Within PBEsol+DMFT, RhCoZnSn [F-43m, no. 216] is found to have a largest lasting moment of a d shell in the paramagnet of 0.357 μB, a largest instantaneous moment of a d shell of 1.378 μB and a mass enhancement of the quasiparticles of 1.527.

BeCd4Se2S3 [C2, no. 5] was studied in DFT-HSE06, where its computed band gap equals 2.25 eV.

Within DFT-r2SCAN, the (11-20) surface of MgPb2S2Se [P-3m1] (8.1 Å film) is found to have a surface energy of 0.28 J/m2.

Within MN15-L, a phosphorus substitutional on oxygen (site 4 of 4) in NaI3O8 [P-4, no. 81] (6.25% P doping) is found to have a computed widest gap near the Fermi level of 1.370 eV and a computed gap between filled and empty levels of 1.370 eV.

Within r²SCAN+SOC, a lead substitutional on tin (next to 6 Sn) in Ba3Sn8Bi [P3m1, no. 156] (4.17% Pb doping) is found to have a density of states within about 0.4 eV of the Fermi level of 0.436 states/eV per atom.

A neutral scandium-site vacancy in ScHfAg4 [P4/mmm, no. 123] (24-atom cell, μi = μi(pure element)) was studied in MACE-MPA-0 (machine-learned potential), where its formation energy equals 2.16 eV.

SrIr2In9 [P6/mmm, no. 191] was studied in DFT-HSE06, where its density of states within about 0.4 eV of the Fermi level equals 0.207 states/eV per atom.

Within DFT-PBEsol, a (110)-oriented surface of MnFe2Pt2Ni [P4/mmm, no. 123] (slab thickness = 3.8 Å) (remark: not the ground state; doubtful) is found to have a density of states within about 0.2 eV of the Fermi level of 1.488 states/eV per atom, a spin polarisation near the Fermi level of -20.64 % and a largest spin moment on one atom of 2.912 μB.

Within DFT-r2SCAN, CaAuAgIn [F-43m, no. 216] is found to have a formation energy of -0.49 eV/atom.

Within DFT-PBEsol, the (110) surface of GaAlSb2 [I-42d] (4.3 Å film) is found to have a computed band gap of 1.16 eV.

A (11-20)-oriented surface of TlCrVI6 [P312, no. 149] (slab thickness = 3.5 Å) was studied in DFT (LDA) (remark: doubtful: a label or description may not fit the structure that was computed), where its electron affinity equals 4.70 eV.

Nb5CrMn4 [P4/mmm] was studied in DFT-PBEsol, where its lowest optical phonon at the zone centre (negative if imaginary) equals 50.95 cm⁻¹.